low-density a-InGaZnO4 model with ρ = 4.75 g·cm⁻³, O atom (bonded to 1 In, 1 Ga and 1 Zn; 3.21 Å from the defect) at interstitial H (charge -1; as a hydroxyl; nearest metals Zn at 2.6 Å, In at 2.7 Å, Ga at 2.7 Å, Zn at 2.8 Å and Ga at 2.9 Å) by r²SCAN (remark: not checked against measurements; a learned potential made the glass; metals trap two of the electrons, and in HSE06 such forms are almost never as stable as charge +1; includes a lasting rearrangement of the glass; without the cell's charged background, about 0.2 eV higher per unit of positive charge; with the core hole its sign may differ) -> O 1s binding energy shift in the initial-state approximation, relative to the O mean in the pristine film -0.62 eV, initial-state ΔBE(O 1s) vs. the same atom without the defect -0.77 eV